Simulation summary

We ran LAK with a full core hole on r2SCAN geometries on an O atom (neighbours Zn at 1.97 Å (which has 4 O), Zn at 2.01 Å (4 O), Zn at 2.01 Å (4 O), Zn at 2.10 Å (4 O); 2.02 Å from the defect) at an O vacancy (charge +2; the missing O was bonded to 4 Zn; nearest metals Zn at 1.9 Å, Zn at 2.0 Å, Zn at 2.1 Å, Zn at 2.9 Å and Zn at 3.3 Å) in amorphous indium zinc oxide with an atomic In:Zn ratio of 1:5 (1 eV smearing, energy calibration from the experimental ZnO peak position) (remark: not checked against measurements; a learned potential made the glass) and found that its O K-edge absorption cross section at the 1st of 2 peaks is 1.23 Mb and its O K-edge absorption cross section at the 2nd of 2 peaks is 0.44 Mb. When an O atom (neighbours Ga at 1.81 Å (which has 4 O), Zn at 1.93 Å (4 O), Zn at 1.93 Å (4 O)) in a-InGaZnO4 at a low density of 5.53 g/cm³ (defect-free, melt-quenched sample 8, broadened by 1 eV, energy scale aligned to the experimental peak of ZnO) is calculated with r2SCAN with a full core hole (remark: not checked against measurements; a learned potential made the glass), the height of the only peak in the O K-edge absorption cross-section is 1.20 Mb. When an O atom (neighbours Ga at 1.87 Å (which has 4 O), Zn at 1.93 Å (4 O), Zn at 2.00 Å (5 O), In at 2.38 Å (5 O)) in non-crystalline In–Ga–Zn oxide with [In]:[Ga]:[Zn] = 2:3:1 (defect-free, melt-quenched sample 4, broadened by 1 eV, energy scale aligned to the experimental peak of ZnO) is calculated with LAK with a full core hole on r2SCAN geometries (remark: not checked against measurements; a learned potential made the glass), the O K-edge absorption cross section at the 1st of 3 peaks is 1.21 Mb, the O K-edge absorption cross section at the 2nd of 3 peaks is 0.40 Mb and the σ_peak (O K-edge XAS, peak 3 of 3) is 0.42 Mb. When an O atom (neighbours Ga at 1.91 Å (which has 4 O), In at 2.12 Å (5 O), In at 2.21 Å (5 O), In at 2.31 Å (6 O); 2.32 Å from the defect) at an O vacancy (charge 0; the missing O was bonded to 4 In; nearest metals In at 1.7 Å, In at 1.9 Å, In at 2.3 Å, In at 2.4 Å and Ga at 3.5 Å) in amorphous indium gallium oxide with an atomic In:Ga ratio of 2:1 (1 eV smearing, energy calibration from the experimental ZnO peak position) is calculated with r2SCAN with a full core hole (remark: not checked against measurements; a learned potential made the glass; it may ionize in a larger cell), the O K-edge absorption cross section at the 1st of 2 peaks is 0.98 Mb and the O K-edge absorption cross section at the 2nd of 2 peaks is 0.77 Mb. We ran r2SCAN with a full core hole on an O atom (neighbours Zn at 1.95 Å (which has 4 O), In at 2.10 Å (5 O), In at 2.16 Å (6 O), In at 2.28 Å (6 O)) in amorphous indium zinc oxide with an atomic In:Zn ratio of 2:1 (defect-free, melt-quenched sample 3, broadened by 1 eV, energy scale aligned to the experimental peak of ZnO) (remark: not checked against measurements; a learned potential made the glass) and found that its O K-edge absorption cross section at the 1st of 3 peaks is 0.83 Mb, its O K-edge absorption cross section at the 2nd of 3 peaks is 0.99 Mb and its σ_peak (O K-edge XAS, peak 3 of 3) is 0.35 Mb. When an O atom (neighbours Ga at 1.89 Å (which has 3 O), Ga at 1.89 Å (4 O), Zn at 1.95 Å (4 O); 3.06 Å from the defect) at an O vacancy (charge 0; the missing O was bonded to 3 Ga; nearest metals Ga at 1.3 Å, Ga at 1.8 Å, Ga at 2.9 Å, Zn at 3.4 Å and Ga at 3.5 Å) in amorphous Ga-Zn oxide (Ga:Zn = 2:1) (1 eV broadening, energy scale calibrated to ZnO's measured peak) is calculated with LAK with a full core hole on r2SCAN geometries (remark: not checked against measurements; a learned potential made the glass; includes a lasting rearrangement of the glass), the O K-edge absorption cross section at the 1st of 4 peaks is 1.01 Mb, the O K-edge absorption cross section at the 2nd of 4 peaks is 1.12 Mb, the σ_peak (O K-edge XAS, peak 3 of 4) is 0.39 Mb and the photoabsorption cross-section σ at O K-edge peak 4 of 4 is 0.40 Mb. We ran LAK with a full core hole on r2SCAN geometries on an O atom (neighbours Ga at 1.80 Å (which has 4 O), Ga at 1.82 Å (4 O), Zn at 1.96 Å (4 O)) in amorphous gallium zinc oxide with an atomic Ga:Zn ratio of 1:5 (defect-free, melt-quenched sample 1, broadened by 1 eV, energy scale aligned to the experimental peak of ZnO) (remark: not checked against measurements; a learned potential made the glass) and found that its O K-edge absorption cross section at the 1st of 2 peaks is 1.20 Mb and its O K-edge absorption cross section at the 2nd of 2 peaks is 0.34 Mb. We ran r2SCAN with a full core hole on an O atom (neighbours Ga at 1.92 Å (which has 3 O), In at 2.13 Å (6 O), In at 2.16 Å (5 O); 3.0 Å from the defect) at an O vacancy (charge 0; the missing O was bonded to 3 In and 1 Ga; nearest metals Ga at 1.4 Å, In at 1.8 Å, In at 2.3 Å, In at 2.9 Å and Ga at 3.7 Å) in non-crystalline In–Ga–Zn oxide with [In]:[Ga]:[Zn] = 3:2:1 (1 eV smearing, energy calibration from the experimental ZnO peak position) (remark: not checked against measurements; a learned potential made the glass; the structure isn't a minimum in HSE06) and found that its O K-edge absorption cross section at the 1st of 3 peaks is 1.00 Mb, its O K-edge absorption cross section at the 2nd of 3 peaks is 0.75 Mb and its σ_peak (O K-edge XAS, peak 3 of 3) is 0.74 Mb.